Formula  Space group  Case  Functional  Result
ordered TiNbSe$_{0.25}$S$_{0.75}$  I4mm, #107  -  rVV10  formation enthalpy -0.9 eV/atom
InBi$_2$S$_4$Cl  C2/m, #12  -  MACE-MPA-0+D3(BJ) (machine-learned potential)  formation enthalpy -0.7 eV/atom
ordered In$_{0.25}$Ga$_{0.75}$Se$_{0.875}$S$_{0.125}$  P3m1, #156  (0001) in-plane biaxial strain of +1%  r²SCAN+D3(BJ)  lowest optical phonon frequency at Γ (imaginary shown as negative) 11.69 cm⁻¹
SnZr$_2$S$_5$Te  P1, #1  -  rVV10  average volume per atom 26 Å^3/atom